DFT (r2SCAN) run on tetragonal Au2 Bi1 Ca2 Pd5 [P4/mbm] finished: net magnetic moment = 0.0 μB/atom
r²SCAN+rVV10 run on SnOS [I4/m] finished: net magnetic moment = 0.0 μB/atom
DFT (PBEsol) run on hexagonal Al1 Mn3 Ti2 [P63/mmc], (21-30) facet, NSP calculation finished: surface energy = 3.0 J/m2
DFT (r2SCAN) run on orthorhombic Cu2 Pt1 Ti1 [Pnma] finished: density = 11.40 g/cm³, energy above competing phases = 11 meV/atom, cohesive energy = 5.04 eV/atom, states at Fermi level = 0.47 per eV per atom
r²SCAN+U run on monoclinic Co5 Li2 Mn1 Na6 O28 W6 [Cm] finished: calculated least direct gap = 1.64 eV
hybrid DFT (HSE06) run on LiBiO3 [R-3] finished: calculated least direct gap = 2.88 eV; vs measured: LiBiO3 (Pccn): band gap 1.63 eV
DFT (r2SCAN) run on orthorhombic Co1 Ge2 Y1 [Cmcm], (131) facet, NSP calculation finished: work function = 4.1 eV
DFT (r2SCAN) run on tetragonal Al4 Cu1 Rh3 [P4/mmm], (103) facet finished: surface energy = 1.9 J/m2
the RPA on formation and cohesion (on r²SCAN's orbitals) run on hexagonal N1 Ti3 [P6322] finished: cohesive energy by the RPA = 5.61 eV per atom
DFT (r2SCAN) run on tetragonal C1 V1 Zn1 [P4/mmm] finished: largest atomic moment = 0.71 μB, magnetisation = 0.00 T, size of the spin polarisation at Fermi level = 0.00 %, lead of parallel spins over the best other order = -11 meV per magnetic atom
DFT (r2SCAN) run on orthorhombic Li1 O6 Sc2 Ta1 [Pmn21] finished: density = 5.35 g/cm³, energy above competing phases = 5 meV/atom, cohesive energy = 6.86 eV/atom
DFT (r2SCAN) run on monoclinic Ni2 Pd3 [C2/m] finished: volume = 13 Å³/atom
DFT (r2SCAN) run on triclinic Ba3 Fe1 N5 W1 [P-1] finished: net magnetic moment = 0.0 μB/atom
r²SCAN+rVV10 run on monoclinic Ag2 Nb2 S5 [C2/m] finished: net magnetic moment = 0.0 μB/atom
r²SCAN+rVV10 run on monoclinic Ag2 As4 Fe3 Hf1 [Pm] finished: largest atomic moment = 2.89 μB, magnetisation = 0.00 T, size of the spin polarisation at Fermi level = 1 %, lead of parallel spins over the best other order = -49 meV per magnetic atom
r²SCAN+U run on CuTiO3 [P-1] finished: net magnetic moment = 0.0 μB/atom